Simulation summary

Mo3Al [Pm-3n], randomly placed Al vacancies, 3.1 per 100 lattice sites, or 12% of the Al sites by DFT-PBEsol => smallest nearest-neighbour separation between aluminum atoms 4.13 Å, closest Al···Mo contact 2.71 Å, smallest nearest-neighbour separation between molybdenum atoms 2.36 Å
ZrAl [Cmcm], disorder due to antisite defects, long-range order parameter S = 0.75, with 1 fully ordered and 0 fully disordered by DFT-PBEsol (remark: a cell changed shape, which a film might not allow) => smallest nearest-neighbour separation between aluminum atoms 2.56 Å, closest Al···Zr contact 2.74 Å, smallest nearest-neighbour separation between zirconium atoms 2.77 Å
TaC [Fm-3m], randomly placed Al atoms on Ta sites, 2.9 per 100 lattice sites, or 6% of the Ta sites by DFT-PBEsol => smallest nearest-neighbour separation between aluminum atoms 3.05 Å, closest Al···Ta contact 3.08 Å, closest Al···C contact 2.14 Å, smallest nearest-neighbour separation between tantalum atoms 3.10 Å, closest Ta···C contact 2.19 Å, smallest nearest-neighbour separation between carbon atoms 3.03 Å
Ta2N [P-3m1], randomly placed Al atoms on Ta sites, 3.0 per 100 lattice sites, or 5% of the Ta sites by DFT-PBEsol => smallest nearest-neighbour separation between aluminum atoms 2.77 Å, closest Al···N contact 2.11 Å, closest Al···Ta contact 2.81 Å, smallest nearest-neighbour separation between nitrogen atoms 2.83 Å, closest N···Ta contact 2.12 Å, smallest nearest-neighbour separation between tantalum atoms 2.90 Å
Ti [P63/mmc], Al randomly substituted for Ti, concentration of 6.2 per 100 host sites by DFT-PBEsol => smallest nearest-neighbour separation between aluminum atoms 2.78 Å, closest Al···Ti contact 2.78 Å, smallest nearest-neighbour separation between titanium atoms 2.76 Å
W [Im-3m], randomly placed Al atoms on W sites, 6.0 per 100 lattice sites by DFT-PBEsol => smallest nearest-neighbour separation between aluminum atoms 2.72 Å, closest Al···W contact 2.69 Å, smallest nearest-neighbour separation between tungsten atoms 2.65 Å
OsAl [Pm-3m], disorder due to antisite defects, long-range order parameter S = 0.00, with 1 fully ordered and 0 fully disordered by DFT-PBEsol (remark: the lattice partly rebuilt itself on relaxing; a cell changed shape, which a film might not allow) => smallest nearest-neighbour separation between aluminum atoms 2.50 Å, closest Al···Os contact 2.34 Å, smallest nearest-neighbour separation between osmium atoms 2.44 Å
Ir [Fm-3m], randomly placed Al atoms on Ir sites, 2.9 per 100 lattice sites by DFT-PBEsol => smallest nearest-neighbour separation between aluminum atoms 2.79 Å, closest Al···Ir contact 2.66 Å, smallest nearest-neighbour separation between iridium atoms 2.67 Å
Re2Al [I4/mmm], Al randomly substituted for Re, 6.2 defects per 100 lattice sites, i.e. 9% of the Re sublattice by DFT-PBEsol => smallest nearest-neighbour separation between aluminum atoms 2.60 Å, closest Al···Re contact 2.56 Å, smallest nearest-neighbour separation between rhenium atoms 2.52 Å
Cu3Al [Pmmn], disorder due to antisite defects, long-range order parameter S = 0.00, with 1 fully ordered and 0 fully disordered by DFT-PBEsol => smallest nearest-neighbour separation between aluminum atoms 2.58 Å, closest Al···Cu contact 2.43 Å, smallest nearest-neighbour separation between copper atoms 2.47 Å
CuAl [C2/m], randomly distributed Al vacancies, 6.0 defects per 100 lattice sites, i.e. 12% of the Al sublattice by DFT-PBEsol => smallest nearest-neighbour separation between aluminum atoms 2.66 Å, closest Al···Cu contact 2.33 Å, smallest nearest-neighbour separation between copper atoms 2.43 Å
LiAl [Fd-3m], antisite disorder, long-range order parameter 0.75, where 1 is ordered and 0 random by DFT-PBEsol => smallest nearest-neighbour separation between aluminum atoms 2.64 Å, closest Al···Li contact 2.53 Å, smallest nearest-neighbour separation between lithium atoms 2.62 Å